Computed values

According to CCSD(T)//ωB97X-D3(BJ), the gas-phase bond fission of AlHF2 yielding AlHF + F (remark: not checked against measurements) has a bond dissociation energy at 0 K of 6.83 eV.
According to B2GP-PLYP-D3(BJ)//ωB97X-D3(BJ), the gas-phase dissociation ZnCl(hmds) → ZnCl + hmds (hmds: bis(trimethylsilyl)amido) (remark: not checked against measurements) has a bond dissociation energy at 0 K of 4.05 eV.
At the r2SCAN-D4//ωB97X-D3(BJ) level, the gas-phase dissociation GeF3I → GeF3 + I (remark: not checked against measurements) shows a bond dissociation energy at 0 K of 2.69 eV.
At the B2GP-PLYP-D3(BJ)//ωB97X-D3(BJ) level, the gas-phase dissociation Ru(CO)3(py) → Ru(CO)3 + pyridine (py: pyridine) (remark: not checked against measurements) shows a bond dissociation energy at 0 K of 1.83 eV.
At the CCSD(T)//ωB97X-D3(BJ) level, the gas-phase bond fission of ScCl2I yielding ScClI + Cl (remark: not checked against measurements) shows a bond dissociation energy at 0 K of 5.35 eV.
According to CCSD(T)//ωB97X-D3(BJ), the reaction Si(SiH3)(g) → Si(g) + SiH3(g) (remark: not checked against measurements) has a bond dissociation energy at 0 K of 2.47 eV.
According to CCSD(T)//ωB97X-D3(BJ), the gas-phase bond fission of CH2I2 yielding CH2I + I (remark: not checked against measurements) has a bond dissociation energy at 0 K of 2.11 eV.
At the PBE0-D3(BJ)//ωB97X-D3(BJ) level, the gas-phase bond fission of SbHBr yielding SbH + Br (remark: not checked against measurements) shows a bond dissociation energy at 0 K of 2.69 eV.
At the B2GP-PLYP-D3(BJ)//ωB97X-D3(BJ) level, the gas-phase dissociation HiPr-fmd → (CH3)2CHNCHNH + iPr (parent molecule: N,N'-diisopropylformamidine) (remark: not checked against measurements) shows a bond dissociation energy at 0 K of 3.47 eV.
According to ωB97M-V//ωB97X-D3(BJ), the gas-phase dissociation n-C4H10 → nBu + H (parent molecule: butane) (remark: not checked against measurements) has a bond dissociation energy at 0 K of 4.28 eV.
At the ωB97M-V//ωB97X-D3(BJ) level, the dissociation of gaseous (CF3)2CHOH into CF3CHCF3 and OH (parent molecule: hexafluoroisopropanol) (remark: not checked against measurements) shows a bond dissociation energy at 0 K of 4.07 eV.
According to B2GP-PLYP-D3(BJ)//ωB97X-D3(BJ), the gas-phase dissociation TeOF4 → TeOF3 + F (remark: not checked against measurements) has a bond dissociation energy at 0 K of 3.16 eV.